compound & space group & system & method & remark & surface energy [J/m2] & experimental value \\
\hline
Nb & Cccm & (001) surface, 7.2 Å film & HSE12s+SOC & doubtful: it includes the strain energy of another functional's geometry & 2.31 & Nb (Im-3m): mean surface energy 2.1 J/m² (high temperature, near melting point) \\